Calculations on the point defect Zn_Cu (site 2 of 4) in Y3Cu8Ga in No. 8 (1 of 24 replaced) with HSE06 hybrid DFT yield a density of states within about 0.4 eV of the Fermi level of 0.409 states/eV per atom.

With PET-MAD-S 1.6 (machine-learned potential), we obtain for RhPt5 in Cmmm (remark: without LO-TO splitting) a highest zone-center phonon of 190 cm⁻¹.

Calculations on Cs2CdGeS3O in No. 1 with HSE06 hybrid DFT yield a formation energy of -1.09 eV per atom.

Calculations on La2AsTe in No. 59 with HSE06 hybrid DFT yield a formation energy of -1.88 eV per atom.

With HSE06 hybrid DFT, we obtain for the point defect As_Se (site 4 of 6) in Cd5HgSe6 in No. 8 (1 of 18 replaced) a substitution energy of 2.40 eV.

Calculations on LaTiPt2Zn in No. 119 with DFT (PBEsol) yield a density of states within about 0.2 eV of the Fermi level of 1.059 states/eV per atom, a shear modulus (Hill average) of 15.92 GPa, a Young's modulus (Hill average) of 45.88 GPa, an elastic constant C11 of 135.1 GPa, an elastic constant C12 of 128.8 GPa and an elastic constant C13 of 113.9 GPa.

With HSE06 hybrid DFT, we obtain for the (11-20) facet of Ti3AgTe6 in No. 148 (film 13.1 angstroms in thickness) a calculated band gap of 0.00 eV.

Calculations on a (001)-oriented slab of AuIn (film thickness ~13 Å) with HSE06 hybrid DFT yield a work function of 4.39 eV.

Calculations on Nb2Rh3Zn in P4/mmm with HISS yield a calculated band gap of 0.00 eV.

With SCAN+rVV10, we obtain for Ni5InP in P4/mmm (remark: doubtful: the average over energy may be far from the value at the Fermi level itself, and can even change the other way) a density of states within about 0.4 eV of the Fermi level of 0.393 states/eV per atom.

With HSE06 hybrid DFT, we obtain for the (110) facet of TiMoAl4 in No. 74 (film 8.2 angstroms in thickness) (remark: doubtful: it includes the strain energy of another functional's geometry) a surface energy of 1.94 J/m².

Calculations on Li substituting for Na in NaYP2O7 in P21 (1 in 4) with HSE06 hybrid DFT (remark: doubtful: the cell isn't fully relaxed) yield a substitution energy of 0.02 eV.